1. PtPdZn (I4mm): DFT (PBEsol) (remark: without LO-TO splitting) highest phonon wavenumber at q = 0 (without LO–TO splitting) 227 cm-1
2. TiNbGaC (P-3m1, #164): optB88-vdW average volume per atom 14.3 A^3/atom
3. Cd2GeSiBi4 (I-4, #82): HSE03+SOC calculated bandgap 0.00 eV
4. Tl2In3Cl2Br3 (Cm, #8): BEEF-vdW (remark: doubtful) directionally averaged hole effective mass (harmonic mean) 0.498 m_0
5. Al5Ga (Cmmm, #65), on the lattice of Al5Si: r2SCAN meta-GGA electronic density of states near the Fermi level (within about 0.2 eV) 0.351 states/eV per atom
6. BaInGeH (P3m1, #156), on the lattice of SrInGeH: r2SCAN meta-GGA lowest optical phonon frequency at Γ (imaginary shown as negative) 102.9 cm-1
7. Ca2AuNi2 (Immm, #71): TM (remark: doubtful: it includes the strain energy of another functional's geometry) formation energy per atom -0.22 eV per atom
8. SiN (Pnnm, #58): r2SCAN meta-GGA ρ 2.803 g cm⁻³, mean nearest-neighbour distance 1.739 Å, lattice constant a 4.794 Å, lattice constant b 7.210 Å, cell parameter along the c axis 2.886 Å, average distance between Si and its 4 nearest neighbours 1.895 Å; vs experiment: SiN (phase not stated): density = 3.17 g/cm³ (silicocyanogen, (Si2N2)x)
9. tetragonal scheelite BiVO4 (I41/a), +3% biaxial strain in the (110) plane: mBEEF calculated bandgap 2.56 eV
10. Mg2H2O3 (P-3m1, #164), -2% uniaxial strain along [11-20]: HSE06+D3 lattice constant a 3.036 Å, cell parameter along the c axis 7.312 Å, ρ 2.843 g cm⁻³, mean nearest-neighbour distance 1.428 Å, shortest center-to-vertex distance in the O coordination polyhedron 0.957 Å, longest O–X distance (X = first-shell neighbor) 2.151 Å
11. YHfZr2 (Cmmm, #65): optB86b-vdW formation energy per atom 0.13 eV per atom
12. BaCaIn2AsP (C2/m): r2SCAN+SOC (remark: doubtful: it includes the strain energy of another functional's geometry) formation energy per atom -0.83 eV per atom
13. Zr3As4 (I-43d, #220): HSE06 hybrid DFT electronic density of states near the Fermi level (within about 0.4 eV) 0.144 states/eV per atom
14. TaMo (Fd-3m, #227): OFR2 formation energy per atom -0.09 eV per atom
15. NaLa2TaO6 (P21/c), +1% uniaxial strain along [100]: r2SCAN meta-GGA average volume per atom 13.9 A^3/atom
16. Pd4Ni (C2/m, #12): EAM (force field) average volume per atom 14.2 A^3/atom